According to r2SCAN meta-GGA, a substitutional As impurity at the O site (As_O) in baddeleyite (zirconia) (4-fold Zr-coordinated O site, mean distance 2.21 Å, total magnetic moment 0 μB for q = +5 and 1 μB for q = +4, metastable configuration for q = +5) (remark: it has rearranged away from the named sites; one charge is never the lowest (negative U); an unsure charge correction; the carrier changes its orbital on the way; from an extrapolated curve; such barriers missed their lab check, and real ones can be far lower) has a classical electron-capture energy barrier from the crossing of the configuration-coordinate curves, initial charge +5 of 0.07 eV.
According to HSE06 hybrid DFT, Be on Al's site next to a vacancy of Al in wurtzite AlN (P63mc) (net spin 0 μB at charge -2 and 1 μB at charge -3) (remark: the spin is unsure; may be a broken-symmetry spin state; the pair isn't bound at some charges; the carrier's state changes on the way, so the curve is extrapolated; from an extrapolated curve; such barriers missed their lab check, and real ones can be far lower) has a classical electron-capture energy barrier from the crossing of the configuration-coordinate curves, initial charge -2 of 1.20 eV.
According to DD-r2SCAN, a C–Zn defect pair (C_i–Zn_Si) in silicon (Si) (spin magnetic moments of 1 and 0 μB in charge states -1 and -2, respectively, metastable in charge state -1) (remark: the same atoms are lower as another defect; such barriers missed their lab check, and real ones can be far lower) has a classical electron-capture energy barrier from the crossing of the configuration-coordinate curves, initial charge -1 of 0.01 eV, a Marcus electron-capture barrier, q = -1 of 0.01 eV and an activation barrier for capture of a hole at charge -2, Marcus model of 2.12 eV.
According to HISS, a vacancy–N defect pair (V_Zn–N_O) in zinc oxide (ZnO) (spin magnetic moments of 0 and 1 μB in charge states +3 and +2, respectively, metastable in charge state +2) (remark: it has rearranged away from the named sites; the same atoms are lower as another defect; one charge is never the lowest (negative U); such barriers missed their lab check, and real ones can be far lower) has a classical thermal barrier for hole capture from the 1D configuration-coordinate model, starting charge state +2 of 0.01 eV.
According to HSE06 hybrid DFT, a substitutional Se impurity at the O site (Se_O) in bixbyite indium oxide (spin magnetic moments of 1 and 0 μB in charge states +3 and +2, respectively, metastable in charge state +2) (remark: it has rearranged away from the named sites; one charge is never the lowest (negative U); the host also self-traps holes; such barriers missed their lab check, and real ones can be far lower) has a classical thermal barrier for hole capture from the 1D configuration-coordinate model, starting charge state +2 of 0.00 eV and an activation barrier for capture of a hole at charge +2, Marcus model of 0.00 eV.
According to r2SCAN meta-GGA, a Li–Ge defect pair (Li_Ga–Ge_Ga) in gallium nitride (GaN) (total magnetic moment 2 μB for q = +1 and 1 μB for q = 0) (remark: the carrier changes its orbital on the way; one charge would lose its carrier to a band; from an extrapolated curve; such barriers missed their lab check, and real ones can be far lower) has a classical thermal barrier for hole capture from the 1D configuration-coordinate model, starting charge state 0 of 0.10 eV and an activation barrier for capture of a hole at charge 0, Marcus model of 0.10 eV.
At the HSE06 hybrid DFT level, a F–Al defect pair (F_i–Al_Si) in 4H-silicon carbide (P63mc) (at the h site of Si, total magnetic moment 1 μ_B for q = -1 and 0 μ_B for q = -2) (remark: one charge is never the lowest (negative U); the pair isn't bound at some charges; such barriers missed their lab check, and real ones can be far lower) shows a classical electron-capture energy barrier from the crossing of the configuration-coordinate curves, initial charge -1 of 0.16 eV.
At the HSE06 hybrid DFT level, S on O's site in HfZrO4 (Pc) (on the O site with 2 Hf + 2 Zr neighbours at a mean 2.19 Å, net spin 1 μB at charge +5 and 0 μB at charge +4, in a metastable form at charge +4) (remark: it has rearranged away from the named sites; one charge is never the lowest (negative U); an unsure charge correction; one vibration describes it poorly; a lower structure may be missing; the host also self-traps holes; such barriers missed their lab check, and real ones can be far lower) shows a classical thermal barrier for hole capture from the 1D configuration-coordinate model, starting charge state +4 of 0.12 eV and an activation barrier for capture of a hole at charge +4, Marcus model of 0.10 eV.
At the DD-r2SCAN level, a H–Al defect pair (H_i–Al_Si) in α-quartz silica (total magnetic moment 1 μB for q = -1 and 0 μB for q = -2) (remark: one charge is never the lowest (negative U); the pair isn't bound at some charges; one vibration describes it poorly; such barriers missed their lab check, and real ones can be far lower) shows a classical electron-capture energy barrier from the crossing of the configuration-coordinate curves, initial charge -1 of 0.01 eV, a Marcus electron-capture barrier, q = -1 of 0.00 eV and an activation barrier for capture of a hole at charge -2, Marcus model of 2.32 eV.
At the r2SCAN meta-GGA level, a H–Mg defect pair (H_i–Mg_Hf) in monoclinic hafnium oxide (spin magnetic moments of 1 and 0 μB in charge states -2 and -3, respectively, metastable in charge state -2) (remark: one charge is never the lowest (negative U); the pair isn't bound at some charges; one vibration describes it poorly; the host also self-traps holes; such barriers missed their lab check, and real ones can be far lower) shows a classical thermal barrier for hole capture from the 1D configuration-coordinate model, starting charge state -3 of 0.38 eV.
At the r2SCAN meta-GGA level, a C–C defect pair (C_Ge–C_Ge) in germanium (Ge) (total magnetic moment 1 μB for q = -1 and 0 μB for q = -2) (remark: the spin is unsure; the pair isn't bound at some charges; one charge would lose its carrier to a band; such barriers missed their lab check, and real ones can be far lower) shows a classical electron-capture energy barrier from the crossing of the configuration-coordinate curves, initial charge -1 of 0.04 eV, a Marcus electron-capture barrier, q = -1 of 0.04 eV and an activation barrier for capture of a hole at charge -2, Marcus model of 0.44 eV.
According to HSE06 hybrid DFT, Si on N's site next to interstitial H in β-Si3N4 (P63/m) (on the N site with 3 Si neighbours at a mean 1.74 Å, net spin 1 μB at charge -1 and 0 μB at charge -2, in a metastable form at charge -1) (remark: one charge is never the lowest (negative U); the pair isn't bound at some charges; from an extrapolated curve; such barriers missed their lab check, and real ones can be far lower) has a classical thermal barrier for hole capture from the 1D configuration-coordinate model, starting charge state -2 of 2.45 eV.
At the DD-r2SCAN level, a substitutional N impurity at the O site (N_O) in anatase (titanium dioxide) (spin magnetic moments of 2 and 1 μB in charge states +3 and +2, respectively, metastable in charge state +3) (remark: one charge is never the lowest (negative U); one vibration describes it poorly; such barriers missed their lab check, and real ones can be far lower) shows a classical electron-capture energy barrier from the crossing of the configuration-coordinate curves, initial charge +3 of 0.25 eV and a Marcus electron-capture barrier, q = +3 of 0.13 eV.
At the DD-r2SCAN level, a vacancy–Zr defect pair (V_Ga–Zr_Ga) in beta-gallium oxide (4-fold O-coordinated Ga site (mean distance 1.84 Å) and 4-fold O-coordinated Ga site (mean distance 1.84 Å), total magnetic moment 2 μB for q = +2 and 1 μB for q = +1) (remark: the same atoms are lower as another defect; one charge is never the lowest (negative U); the pair isn't bound at some charges; the carrier changes its orbital on the way; one vibration describes it poorly; the host also self-traps holes; from an extrapolated curve; such barriers missed their lab check, and real ones can be far lower) shows a classical thermal barrier for hole capture from the 1D configuration-coordinate model, starting charge state +1 of 0.00 eV.
According to DD-r2SCAN, As on Al's site in α-Al2O3 (R-3c) (net spin 1 μB at charge +1 and 0 μB at charge 0) (remark: one charge is never the lowest (negative U); from an extrapolated curve; such barriers missed their lab check, and real ones can be far lower) has a classical electron-capture energy barrier from the crossing of the configuration-coordinate curves, initial charge +1 of 1.94 eV.
At the HSE06 hybrid DFT level, interstitial H in α-quartz GeO2 (P3121) (net spin 0 μB at charge +1 and 1 μB at charge 0) (remark: one charge is never the lowest (negative U); the carrier changes its orbital on the way; from an extrapolated curve; such barriers missed their lab check, and real ones can be far lower) shows a classical electron-capture energy barrier from the crossing of the configuration-coordinate curves, initial charge +1 of 0.40 eV, a Marcus electron-capture barrier, q = +1 of 0.39 eV and an activation barrier for capture of a hole at charge 0, Marcus model of 0.94 eV.
According to r2SCAN meta-GGA, a substitutional N impurity at the O site (N_O) in cubic yttrium oxide (Ia-3) (total magnetic moment 1 μB for q = 0 and 0 μB for q = -1) (remark: the host also self-traps holes; such barriers missed their lab check, and real ones can be far lower) has a classical thermal barrier for hole capture from the 1D configuration-coordinate model, starting charge state -1 of 0.18 eV and an activation barrier for capture of a hole at charge -1, Marcus model of 0.13 eV.
According to HISS, a Zn–Sn defect pair (Zn_Ga–Sn_Ga) in IGZO (InGaZnO4) (P2/m) (ordered cation arrangement, net magnetization 1 μB (q = +1), 0 μB (q = 0)) (remark: such barriers missed their lab check, and real ones can be far lower) has a classical electron-capture energy barrier from the crossing of the configuration-coordinate curves, initial charge +1 of 0.69 eV.
According to HISS, O on the N site (O_N) in sinoite (disilicon dinitride oxide) (total magnetic moment 0 μB for q = +1 and 1 μB for q = 0) (remark: one charge is never the lowest (negative U); one vibration describes it poorly; such barriers missed their lab check, and real ones can be far lower) has a classical thermal barrier for hole capture from the 1D configuration-coordinate model, starting charge state 0 of 1.25 eV.
According to DD-r2SCAN, a vacancy of Si next to interstitial O in zinc-blende SiGe (F-43m) (an ordered alloy, net spin 1 μB at charge -1 and 0 μB at charge -2) (remark: the same atoms are lower as another defect; from an extrapolated curve; such barriers missed their lab check, and real ones can be far lower) has a classical thermal barrier for hole capture from the 1D configuration-coordinate model, starting charge state -2 of 1.42 eV.